Computed values

When *BH₃ → *BH₂ + *H on Mo(321) predosed with iodine to 6.3 atoms nm⁻² (1.11 nm² cell) is calculated with r2SCAN+rVV10//rev-vdW-DF2 (remark: the same calculation in rev-vdW-DF2 missed its lab check on clean surfaces' barriers; any barrier to entering the layer is left out), the energy of the transition state relative to the gas-phase reactant is -2.27 eV.
When the reaction Rh(CH2CHCHCH2)(Cp)* → Rh(cyclo[CCHCHCHCH])(CH2CHCHCH2)* + H* on Rh(111) precovered with 10.2 O per nm² (1.57 nm² cell) is calculated with RPBE//rev-vdW-DF2 (remark: only an estimate, as no saddle converged), the energy of the transition state relative to the gas-phase reactant is 2.17 eV and the energy of the transition state less that on the clean surface, both relative to the gas is 2.05 eV.